compound; symmetry; case; theory; average outward breathing displacement of the defect's nearest neighbours [angstrom]; maximum atomic displacement in the host lattice [angstrom]
PdNb2Se6; C2/m; neutral Se vacancy (site 1 of 3), 45-atom cell; r2SCAN+D3(BJ); 0.128; 0.199